crystal, method, remark, result
vacancy of S in free-standing monolayer WS2 (2H) under 2% biaxial compression, dielectric-dependent range-separated hybrid r²SCAN, -, most stable charge with Fermi level in mid gap 0.00 e; highest stable charge 0.00 e; lowest stable charge -1 e
"2H-MoS2 (monolayer, free-standing), defect: CN_S", rev-vdW-DF2, -, most stable charge with Fermi level in mid gap 0.00 e
Sn on Bi's site in free-standing monolayer BiOCl, r²SCAN+rVV10, -, most stable charge with Fermi level in mid gap 1 e
Br on Se's site in free-standing monolayer 2H-WSe2, rev-vdW-DF2, -, most stable charge with Fermi level in mid gap 1 e
Mo-site Y in free-standing 2H-MoSe2 single layer, rev-vdW-DF2, a further charge may be stable, most stable charge with Fermi level in mid gap -1 e
substitutional Zn on the Sn site in a freestanding puckered SnS monolayer, dielectric-dependent range-separated hybrid r²SCAN, a charge is only barely stable, most stable charge with Fermi level in mid gap 0.00 e; highest stable charge 2 e; lowest stable charge -2 e
Sn on Si's site in free-standing monolayer MoSi2N4, r²SCAN+rVV10, -, most stable charge with Fermi level in mid gap -1 e
vacancy of S in free-standing monolayer PdS2 (pentagonal), dielectric-dependent range-separated hybrid r²SCAN, -, most stable charge with Fermi level in mid gap 0.00 e; highest stable charge 1 e; lowest stable charge -1 e
one Se adatom on the S-terminated face of free-standing Janus WSSe monolayer (2H phase), HSE06, -, most stable charge with Fermi level in mid gap 0.00 e; only stable charge 0.00 e
an adatom of Bi on free-standing monolayer 1T-ZrSe2, r²SCAN+rVV10, -, most stable charge with Fermi level in mid gap 1 e
substitutional defect In_Ga in an unsupported GaSe sheet one monolayer thick, HSE06, -, most stable charge with Fermi level in mid gap 0.00 e; only stable charge 0.00 e
interstitial Te inside the layer in free-standing monolayer 2H-MoTe2, dielectric-dependent range-separated hybrid r²SCAN, a charge is only barely stable, most stable charge with Fermi level in mid gap 0.00 e; highest stable charge 2 e; lowest stable charge -1 e
a vacancy of B in free-standing monolayer h-BN, rev-vdW-DF2, -, most stable charge with Fermi level in mid gap -1 e
single Pt vacancy in a freestanding 1T-PtS2 monolayer, dielectric-dependent range-separated hybrid r²SCAN, -, most stable charge with Fermi level in mid gap 0.00 e; highest stable charge 1 e; lowest stable charge -1 e
S_Se in a penta-PdSe2 single layer without substrate, rev-vdW-DF2, -, most stable charge with Fermi level in mid gap 0.00 e
Nb on Zr's site in free-standing monolayer 1T-ZrS2, dielectric-dependent range-separated hybrid r²SCAN, -, most stable charge with Fermi level in mid gap 1 e; highest stable charge 1 e; lowest stable charge -2 e
in-plane V_Se–V_Se divacancy in free-standing monolayer 1T-PtSe2, dielectric-dependent range-separated hybrid r²SCAN, -, most stable charge with Fermi level in mid gap 0.00 e; highest stable charge 1 e; lowest stable charge -1 e
substitutional defect Te_Se in an unsupported InSe sheet one monolayer thick, dielectric-dependent range-separated hybrid r²SCAN, -, most stable charge with Fermi level in mid gap 0.00 e; only stable charge 0.00 e
Ti on P's site in free-standing monolayer phosphorene, rev-vdW-DF2, -, most stable charge with Fermi level in mid gap 0.00 e
divacancy formed by removing two adjacent Te atoms from the same plane of a free-standing GaTe monolayer, HSE06, a charge is only barely stable, most stable charge with Fermi level in mid gap 0.00 e; highest stable charge 2 e; lowest stable charge -2 e
substitutional Ge on the Sn site in a freestanding puckered SnSe monolayer, dielectric-dependent range-separated hybrid r²SCAN, -, most stable charge with Fermi level in mid gap 0.00 e; only stable charge 0.00 e